Calculated properties

r2SCAN+rVV10 run on HgAu2S2 in No. 12 finished: electron effective mass at 11° from [10−1] = 0.14 m_0, electron effective mass m_e* along the b direction = 0.36 m_0, electron effective mass at 5° from [101] = 1.2 m_0